Calculated properties

formula	space group	functional	result
Pb2NpO5	Immm	r²SCAN+U	number of electrons in occupied 5f states per Np atom 3.5; centre of gravity of the occupied Np 5f states with respect to the top of the valence band -1.62 eV; number of electrons in occupied 2p states per O atom 4.7; centre of gravity of the occupied O 2p states with respect to the top of the valence band -2.38 eV
YNi3Be2	P6/mmm	DFT (r2SCAN)	number of electrons in occupied 4d states per Y atom 2.1; normalized first moment of the occupied Y 4d projected density of states about E_F -2.69 eV; number of electrons in occupied 3d states per Ni atom 8.8; normalized first moment of the occupied Ni 3d projected density of states about E_F -2.18 eV
RbWO(P2O7)	P21/c	r²SCAN+U	number of electrons in occupied 4p states per Rb atom 6.0; centre of gravity of the occupied Rb 4p states with respect to the top of the valence band -9.67 eV; number of electrons in occupied 5d states per W atom 3.3; centre of gravity of the occupied W 5d states with respect to the top of the valence band -4.92 eV; number of electrons in occupied 3p states per P atom 1.1; centre of gravity of the occupied P 3p states with respect to the top of the valence band -7.02 eV
SrPdAgGa2	I-4m2	DFT (r2SCAN)	number of electrons in occupied 4p states per Ga atom 2.5; normalized first moment of the occupied Ga 4p projected density of states about E_F -2.52 eV
NpIBr6	C2/m	r²SCAN+rVV10	number of electrons in occupied 6d states per Np atom 2.4; number of electrons in occupied 5f states per Np atom 3.9; centre of gravity of the occupied Np 5f states with respect to the top of the valence band -1.06 eV; number of electrons in occupied 5p states per I atom 4.8; centre of gravity of the occupied I 5p states with respect to the top of the valence band -1.06 eV; number of electrons in occupied 4p states per Br atom 5.1
SbH (antimony monohydride)	C2/m	r²SCAN+rVV10	number of electrons in occupied 5s states per Sb atom 1.8; centre of gravity of the occupied Sb 5s states with respect to the top of the valence band -8.46 eV; number of electrons in occupied 5p states per Sb atom 3.1; centre of gravity of the occupied Sb 5p states with respect to the top of the valence band -2.22 eV; number of electrons in occupied 1s states per H atom 1.0; centre of gravity of the occupied H 1s states with respect to the top of the valence band -5.94 eV
La5AuSe4	Immm	r²SCAN+rVV10	number of electrons in occupied 4p states per Se atom 4.4; normalized first moment of the occupied Se 4p projected density of states about E_F -4.25 eV
Sr2Pt4Ga3Bi	P-4m2	DFT (r2SCAN)	number of electrons in occupied 6s states per Bi atom 1.7; normalized first moment of the occupied Bi 6s projected density of states about E_F -11.48 eV; number of electrons in occupied 6p states per Bi atom 3.4; normalized first moment of the occupied Bi 6p projected density of states about E_F -3.78 eV
Cu3Ag17	P1	DFT (r2SCAN)	number of electrons in occupied 3d states per Cu atom 9.8; normalized first moment of the occupied Cu 3d projected density of states about E_F -2.44 eV; number of electrons in occupied 4d states per Ag atom 9.9; normalized first moment of the occupied Ag 4d projected density of states about E_F -4.84 eV
Ca3Pd3Al	Cmcm	DFT (r2SCAN)	number of electrons in occupied 4d states per Pd atom 9.6; normalized first moment of the occupied Pd 4d projected density of states about E_F -3.23 eV; number of electrons in occupied 3p states per Al atom 2.5; normalized first moment of the occupied Al 3p projected density of states about E_F -2.67 eV
AgIrTe4	P2/m	r²SCAN+rVV10	number of electrons in occupied 4d states per Ag atom 9.7; normalized first moment of the occupied Ag 4d projected density of states about E_F -5.15 eV; number of electrons in occupied 5d states per Ir atom 8.1; normalized first moment of the occupied Ir 5d projected density of states about E_F -3.09 eV; number of electrons in occupied 5s states per Te atom 1.9; normalized first moment of the occupied Te 5s projected density of states about E_F -11.68 eV
YSbO4	P21/c	DFT (r2SCAN)	number of electrons in occupied 2p states per O atom 5.0; centre of gravity of the occupied O 2p states with respect to the top of the valence band -1.95 eV
V3OF11	P1	r²SCAN+U+rVV10	number of electrons in occupied 3d states per V atom 2.7; centre of gravity of the occupied V 3d states with respect to the top of the valence band -4.23 eV; number of electrons in occupied 2p states per O atom 4.5; centre of gravity of the occupied O 2p states with respect to the top of the valence band -3.47 eV; number of electrons in occupied 2p states per F atom 5.5; centre of gravity of the occupied F 2p states with respect to the top of the valence band -3.91 eV
HfCo2Ga5	I4/mmm	DFT (r2SCAN)	number of electrons in occupied 4p states per Ga atom 2.2; normalized first moment of the occupied Ga 4p projected density of states about E_F -4.25 eV
Cs2KTiF6	Immm	r²SCAN+U	number of electrons in occupied 2p states per F atom 5.7; centre of gravity of the occupied F 2p states with respect to the top of the valence band -5.52 eV
RhZnGa	C2/m	DFT (r2SCAN)	number of electrons in occupied 4d states per Rh atom 8.6; normalized first moment of the occupied Rh 4d projected density of states about E_F -2.63 eV; number of electrons in occupied 3d states per Zn atom 10; normalized first moment of the occupied Zn 3d projected density of states about E_F -7.57 eV; number of electrons in occupied 4s states per Ga atom 1.1; normalized first moment of the occupied Ga 4s projected density of states about E_F -7.07 eV
BaN	C2/m	r²SCAN+rVV10	number of electrons in occupied 5p states per Ba atom 5.9; centre of gravity of the occupied Ba 5p states with respect to the top of the valence band -12.64 eV; number of electrons in occupied 2p states per N atom 4.1; centre of gravity of the occupied N 2p states with respect to the top of the valence band -2.30 eV
MgCu2Al	P63/mmc	DFT (r2SCAN)	number of electrons in occupied 3d states per Cu atom 9.8; normalized first moment of the occupied Cu 3d projected density of states about E_F -3.50 eV; number of electrons in occupied 3p states per Al atom 2.9; normalized first moment of the occupied Al 3p projected density of states about E_F -3.20 eV
CoCr(BO3)2	R-3	r²SCAN+U	number of electrons in occupied 3d states per Co atom 7.1; centre of gravity of the occupied Co 3d states with respect to the top of the valence band -2.88 eV; number of electrons in occupied 3d states per Cr atom 4.0; centre of gravity of the occupied Cr 3d states with respect to the top of the valence band -2.25 eV; number of electrons in occupied 2p states per B atom 1.0; centre of gravity of the occupied B 2p states with respect to the top of the valence band -5.63 eV
KBiCd2F8	Pmmm	DFT (r2SCAN)	number of electrons in occupied 3p states per K atom 6.0; centre of gravity of the occupied K 3p states with respect to the top of the valence band -9.20 eV; number of electrons in occupied 6s states per Bi atom 1.9; centre of gravity of the occupied Bi 6s states with respect to the top of the valence band -7.14 eV; number of electrons in occupied 6p states per Bi atom 0.9; centre of gravity of the occupied Bi 6p states with respect to the top of the valence band -3.84 eV
Li4MnV3(PO4)4	Pm	r²SCAN+U	number of electrons in occupied 3d states per Mn atom 5.2; centre of gravity of the occupied Mn 3d states with respect to the top of the valence band -3.72 eV; number of electrons in occupied 3d states per V atom 3.5; centre of gravity of the occupied V 3d states with respect to the top of the valence band -0.81 eV; number of electrons in occupied 3p states per P atom 1.1; centre of gravity of the occupied P 3p states with respect to the top of the valence band -8.13 eV
half-Heusler ThPtSn	-	DFT (r2SCAN)	number of electrons in occupied 6d states per Th atom 2.8; centre of gravity of the occupied Th 6d states with respect to the top of the valence band -2.29 eV; number of electrons in occupied 5f states per Th atom 0.5; centre of gravity of the occupied Th 5f states with respect to the top of the valence band -2.19 eV; number of electrons in occupied 5d states per Pt atom 8.8; centre of gravity of the occupied Pt 5d states with respect to the top of the valence band -3.41 eV
CuIrAsO6	C2/c	r²SCAN+U	number of electrons in occupied 4p states per As atom 1.1; centre of gravity of the occupied As 4p states with respect to the top of the valence band -6.75 eV; number of electrons in occupied 2p states per O atom 4.9; centre of gravity of the occupied O 2p states with respect to the top of the valence band -4.16 eV
MgRhIn4	Pmma	DFT (r2SCAN)	number of electrons in occupied 4d states per Rh atom 8.5; normalized first moment of the occupied Rh 4d projected density of states about E_F -2.63 eV; number of electrons in occupied 5s states per In atom 1.1; normalized first moment of the occupied In 5s projected density of states about E_F -5.72 eV; number of electrons in occupied 5p states per In atom 2.2; normalized first moment of the occupied In 5p projected density of states about E_F -3.37 eV
C20H13F3N2O2	P-1	r²SCAN+rVV10	number of electrons in occupied 2p states per N atom 2.7; centre of gravity of the occupied N 2p states with respect to the top of the valence band -4.96 eV; number of electrons in occupied 2p states per F atom 5.1; centre of gravity of the occupied F 2p states with respect to the top of the valence band -6.36 eV
Ca5Pd4Pt	P4/mmm	DFT (r2SCAN)	number of electrons in occupied 4d states per Pd atom 9.7; normalized first moment of the occupied Pd 4d projected density of states about E_F -2.64 eV; number of electrons in occupied 5d states per Pt atom 9.5; normalized first moment of the occupied Pt 5d projected density of states about E_F -2.66 eV
RbNiI3	P63/mmc	r²SCAN+U+rVV10	number of electrons in occupied 4p states per Rb atom 6.0; centre of gravity of the occupied Rb 4p states with respect to the top of the valence band -10.59 eV; number of electrons in occupied 3d states per Ni atom 8.5; centre of gravity of the occupied Ni 3d states with respect to the top of the valence band -3.81 eV; number of electrons in occupied 5p states per I atom 5.5; centre of gravity of the occupied I 5p states with respect to the top of the valence band -1.76 eV
Ca3LaSn2	Pmc21	DFT (r2SCAN)	number of electrons in occupied 5p states per Sn atom 4.0; normalized first moment of the occupied Sn 5p projected density of states about E_F -1.69 eV
MgAg7Zn2Sb2	Cmmm	DFT (r2SCAN)	number of electrons in occupied 4d states per Ag atom 9.9; normalized first moment of the occupied Ag 4d projected density of states about E_F -5.02 eV; number of electrons in occupied 3d states per Zn atom 10; normalized first moment of the occupied Zn 3d projected density of states about E_F -7.67 eV; number of electrons in occupied 5s states per Sb atom 1.8; normalized first moment of the occupied Sb 5s projected density of states about E_F -9.48 eV
Sr2AuNpS5	Cmc21	DFT (r2SCAN)	number of electrons in occupied 5d states per Au atom 9.4; normalized first moment of the occupied Au 5d projected density of states about E_F -3.96 eV; number of electrons in occupied 6d states per Np atom 2.3; number of electrons in occupied 5f states per Np atom 3.9; normalized first moment of the occupied Np 5f projected density of states about E_F -0.91 eV; number of electrons in occupied 3p states per S atom 4.8
Ti2CrNiRh2Al2	P-4m2	DFT (r2SCAN)	number of electrons in occupied 3d states per Ti atom 2.8; normalized first moment of the occupied Ti 3d projected density of states about E_F -2.58 eV; number of electrons in occupied 3d states per Cr atom 5.2; normalized first moment of the occupied Cr 3d projected density of states about E_F -2.26 eV; number of electrons in occupied 3d states per Ni atom 8.9; normalized first moment of the occupied Ni 3d projected density of states about E_F -2.42 eV
CsGaSnTe3	Cmcm	r²SCAN+rVV10	number of electrons in occupied 5p states per Cs atom 6.0; normalized first moment of the occupied Cs 5p projected density of states about E_F -9.38 eV; number of electrons in occupied 4s states per Ga atom 1.2; normalized first moment of the occupied Ga 4s projected density of states about E_F -7.31 eV; number of electrons in occupied 4p states per Ga atom 1.9; number of electrons in occupied 5s states per Sn atom 1.9